Simulation summary

1. intermetallic Sr3In8Sn3 (C2/m), V_Sn^{×} (12-fold site), 28 atoms per supercell, pure elements as reference: DFT (r2SCAN) (remark: doubtful: it includes the strain energy of another functional's geometry) energy of formation 0.21 eV
2. CaZnSi (calcium zinc silicide) (P63/mmc), V_Zn^{×}, 24 atoms per supercell, pure elements as reference: PET-OMAD-S (machine-learned potential) energy of formation 1.68 eV
3. intermetallic WRuCo2 (P4/mmm), W_Ru^{×}, 32 atoms per supercell, pure elements as reference: hybrid DFT (HSE06) (remark: doubtful: it includes the strain energy of another functional's geometry) energy of formation 1.02 eV
4. MgZnSn3O8 (magnesium zinc tin oxide) (Cm), Sn_i^{×}, 26 atoms per supercell, pure elements as reference: DFT (r2SCAN) energy of formation 4.06 eV
5. Y2LuScO6 (yttrium lutetium scandium oxide) (P-6m2), Y_i^{×}, 30 atoms per supercell, pure elements as reference: DFT (PBEsol) energy of formation 3.15 eV
6. InGa4Al3N8 (indium gallium aluminum nitride) (P3m1), In_Ga^{×} (site 1 of 4), 48 atoms per supercell, pure elements as reference: PET-MAD-S 1.6 (machine-learned potential) energy of formation 1.48 eV
7. Ti3Ni4Ge2Si2 (C2/m), neutral Si vacancy, 33-atom cell, from the pure elements: DFT (PBEsol) energy of formation 3.37 eV
8. intermetallic La2Pd4InAl3 (C222), In_La^{×}, 30 atoms per supercell, pure elements as reference: DFT (r2SCAN) energy of formation 2.45 eV
9. intermetallic HfTaNb (P3m1), Nb_Ta^{×}, 27 atoms per supercell, pure elements as reference: hybrid DFT (HSE06) (remark: doubtful: it includes the strain energy of another functional's geometry) energy of formation -0.06 eV
10. intermetallic Sc3TiFe8 (R3m), V_Fe^{×} (site 4 of 4), 36 atoms per supercell, pure elements as reference: r2SCAN+rVV10 (remark: doubtful: it includes the strain energy of another functional's geometry) energy of formation 2.87 eV
11. ZnHgSTe (I212121), S_i^{×}, 32 atoms per supercell, pure elements as reference: hybrid DFT (HSE06) energy of formation 1.19 eV
12. intermetallic LaAl4 (I4/mmm), V_Al^{×} (5-fold site), supercell of 25 atoms, under lanthanum-rich conditions: PET-OMAD-S (machine-learned potential) energy of formation -0.27 eV
13. Pb4SeTe3 (Cmmm), Pb_Te^{×} (site 2 of 2), 32 atoms per supercell, pure elements as reference: SevenNet-l3i5 (machine-learned potential) energy of formation 1.63 eV
14. Rb2H2SeO2Cl4 (Cmc21), neutral Li interstitial, 44-atom cell, from the pure elements: DFT (PBEsol) energy of formation -1.58 eV
15. intermetallic ScPdAuZn (F-43m), Pd_Zn^{×}, 32 atoms per supercell, pure elements as reference: MACE-MPA-0 (machine-learned potential) energy of formation -0.14 eV
16. TlGeVCl6 (P312), neutral Li interstitial, 27-atom cell, from the pure elements: WC (remark: doubtful: it includes the strain energy of another functional's geometry) energy of formation -2.40 eV
17. CsScUSe5 (Cmcm), neutral Se vacancy (5-fold site), 32-atom cell, from the pure elements: SevenNet-l3i5 (machine-learned potential) energy of formation 0.23 eV
18. Mg7In4Sn (P-3m1), neutral In vacancy (site 1 of 2), 48-atom cell, from the pure elements: PET-OMat-S (machine-learned potential) energy of formation 0.81 eV
19. Zn6S2SeTe3 (Cm), S_i^{×}, 36 atoms per supercell, pure elements as reference: PET-OMat-S (machine-learned potential) energy of formation 0.81 eV
20. Hf4SSe3Te4 (Pm), V_Hf^{×} (site 1 of 4), 24 atoms per supercell, pure elements as reference: rVV10 energy of formation 4.16 eV
21. Sn2HfS3Se3, Sn_Se^{×} (next to 2 Hf and 1 Sn) in a sheet, 27 atoms per supercell, pure elements as reference: DFT (PBEsol) (remark: doubtful) energy of formation 1.46 eV
22. MgCd3Zn2O6 (Cm), neutral Cd-on-Zn antisite (site 1 of 2), 24-atom cell, from the pure elements: SevenNet-0+D3(BJ) (machine-learned potential) energy of formation 1.06 eV
23. intermetallic V2W5Mo5 (C2/m), v_V^{×}, 36 atoms per supercell, pure elements as reference: DFT (PBEsol) energy of formation 3.97 eV
24. intermetallic TaCo6Al (P-6m2), V_Co^{×} (site 2 of 2), 24 atoms per supercell, pure elements as reference: DFT (r2SCAN) energy of formation 1.10 eV
25. intermetallic CaNi4Au8 (C2/m), Ca_Ni^{×}, 26 atoms per supercell, pure elements as reference: hybrid DFT (HSE06) (remark: doubtful: it includes the strain energy of another functional's geometry) energy of formation -0.14 eV
26. intermetallic ScHf2Fe9 (R-3m), V_Fe^{×} (site 1 of 3), 36 atoms per supercell, pure elements as reference: DFT (r2SCAN) energy of formation 2.83 eV
27. Si6C (R3m), V_Si^{×} (site 11 of 12), supercell of 42 atoms, under silicon-rich conditions: hybrid DFT (HSE06) (remark: doubtful: it includes the strain energy of another functional's geometry) energy of formation 3.11 eV
28. CaPdAlSi2 (calcium palladium aluminum silicide) (I-4m2), V_Pd^{×}, 45 atoms per supercell, pure elements as reference: DFT (r2SCAN) energy of formation 2.35 eV
29. Ti3Ge (Pm-3n), neutral Ge vacancy, 32-atom cell, Ge-rich: r2SCAN+SOC energy of formation 4.52 eV
30. intermetallic Ru3Ir2Cu2Al3 (P-1), V_Ru^{×} (8-fold site), 30 atoms per supercell, pure elements as reference: vdW-DF3-opt2 (remark: doubtful: it includes the strain energy of another functional's geometry) energy of formation 0.75 eV
31. BaRh2Si9 (barium rhodium silicide) (P-1), V_Rh^{×} (site 1 of 2), 48 atoms per supercell, pure elements as reference: optB88-vdW (remark: doubtful: it includes the strain energy of another functional's geometry) energy of formation 3.85 eV
32. Rb2PdHg2Cl8 (rubidium palladium mercury chloride) (C2/m), V_Hg^{×}, 26 atoms per supercell, pure elements as reference: r2SCAN+D3(BJ) energy of formation 1.82 eV